Formula  System  Theory  Remark  C 1s BE shift relative to the C site in gaseous H(hfac) with bonds to 3 F and C and heavy-atom neighbors at 1.32, 1.34, 1.35 and 1.54 Å [eV]  Initial-state part of the C 1s shift (relative to C bonded to 3 F and C in gaseous Hhfac, 1.32, 1.34, 1.35 and 1.54 Å from its heavy neighbours) [eV]  Final-state (screening) part of the C 1s shift (relative to C bonded to 3 F and C in gaseous Hhfac, 1.32, 1.34, 1.35 and 1.54 Å from its heavy neighbours) [eV]
dried amorphous SiO$_{2}$ surface with strained, exposed Si and a free OH density of 1.4 nm⁻²  C atom (in C5HF6O2; bonded to 3 F and C; C-F 1.33 to 1.35 Å, C-C 1.52 Å) of reacted hexafluoroacetylacetone (enol) (split into C5HF6O2 (on Si) and H (on O)), coverage = 0.69/nm2  r2SCAN ΔSCF on r2SCAN+rVV10 geometries  not checked against measurements; one small patch, and a learned potential made the glass; the surface is metastable, as it has a lower form; other products may be lower  -0.30  0.40  -0.70